Calculated properties

crystal, symmetry, system, method, remark, result
WVO4, #31, -, DFT (PBEsol), doubtful, volume 10 Å³/atom
SrCa7, Fm-3m, -, rev-vdW-DF2, -, density of states within about 0.4 eV of the Fermi level 1.247 states/eV per atom
SrAg9Zn3, P-1, -, r2SCAN meta-GGA, -, density of states within about 0.4 eV of the Fermi level 0.320 states/eV per atom
Al6Ge5, #167, "chromium at the aluminum position, 1 in every 24 substituted", PBE0, -, net spin moment of the cell 3 μB; largest spin moment on one atom 3.748 μB
CaRhGe3, #107, "zirconium at the calcium position, 1 in every 5 substituted", revTPSS, -, density of states within about 0.4 eV of the Fermi level 0.321 states/eV per atom
Zr2TaNbTe8, #164, "neutral zirconium-site vacancy, 36 atoms per supercell", BEEF-vdW, -, density of states within about 0.4 eV of the Fermi level 0.569 states/eV per atom
Heusler MnCo2Si, #225, "gold at the manganese position, 1 in every 8 substituted", r2SCAN+rVV10, -, density of states within about 0.4 eV of the Fermi level 0.294 states/eV per atom; net spin moment of the cell 39.99 μB; largest spin moment on one atom 3.258 μB
Ti6WIr5, Cmmm, -, r2SCAN meta-GGA, -, formation energy -0.8 eV/atom